Computed values

Calculations on an adsorbed H atom on the Si-terminated NiSi2(111) surface precovered with 7.8 Cl atoms/nm² (surface cell area 1.15 nm²) with rev-vdW-DF2 yield a shortest bond from adsorbate H to surface Ni of 1.54 Å and a shortest bond from adsorbate H to surface Si of 1.76 Å.